## tetragonal Co4PtAl5 [No. 123], neutral vacancy on the Al sublattice (site 1 of 3), 40-atom supercell
r2SCAN+rVV10 results
DOS within ~0.4 eV of EF: 0.384 states/eV per atom

## BaIr4Ge6 [I-42m], (001) surface, 9.0 Å film
HSE12 results
DOS within ~0.2 eV of EF: 0.263 states/eV per atom